Simulation summary

ZrSnSe4, two-dimensional crystal, +2% in-plane uniaxial strain perpendicular to the shortest lattice vector by DFT-PBEsol → E_vac − EF 5.8 eV
Sr2ZrRuO6 in I4/m, no. 87, +0.8% [001] uniaxial strain by DFT-PBE → electronic DOS in a window of about ±0.2 eV centered on the Fermi energy 0.258 states/eV per atom, spin polarisation in the vicinity of the Fermi level -97.49 %, max. atomic spin moment ms 1.334 Bohr magnetons